Calculated properties

Rb2MgBr4 (space group I4/mmm); r2SCAN+rVV10; calculated least direct gap 4.79 eV
Li2GeSe3 (space group Cmc2_1); HSE06; calculated least direct gap 2.90 eV; density 3.74 g/cm³; energy above competing phases 6 meV/atom
Tm2O2Se (space group P-3m1); r²SCAN; formation energy -3.5 eV per atom
Li2MgF4 (space group Fd-3m); r²SCAN; calculated least direct gap 8.04 eV
Tl2NiMnO6 (space group R-3); r2SCAN+U, averaged at 300 K; mean hole mass 1.38 mₑ
RbLuSe2 (space group R-3m); r²SCAN; magnetic moment 0.0 μB per atom
LiCa2PtN2 (space group Pmmm); r²SCAN; resistivity at 300 K of a square wire 8 nm wide in r2SCAN 3.0 μΩ cm
layered LiTiO2 (space group R-3m); PBEsol; magnetic moment 0.0 μB per atom
Ca2LuAsO6 (space group R-3); r²SCAN; magnetic moment 0.0 μB per atom
K2ScReO6 (space group Fm-3m); r²SCAN; static dielectric constant 47
SrNi2Si (space group P6_3/mmc); r²SCAN; density 5.29 g/cm³; energy above competing phases 13 meV/atom; cohesive energy 4.44 eV/atom; states at Fermi level 0.53 per eV per atom
LiPdH (space group P4/mmm); PBEsol; magnetic moment 0.0 μB per atom